Simulation summary

| Crystal | System | Theory | Remark | log10(R_Mo(110)/R_SiO2) for uptake at 250 °C |
|---|---|---|---|---|
| pristine Mo(110) compared to a-SiO2 with a surface OH density of 4.1 per nm² | initial uptake of MoO2Cl2 after the inhibitor butylphosphonic acid (100 Pa; a layer with a one-molecule gap in each cell wherever it stays), P_prec = 10 Pa | transition-state theory on rev-vdW-DF2//r2SCAN+rVV10 (no better than guessing on published processes) | this method missed its lab check on sticking probabilities; first steps on ideal surfaces, not a film's selectivity; one patch of a glass that a learned potential made; the slab has a lower form; this approach missed its lab check on selectivity; uptake on SiO2 may be too high | -13.1 |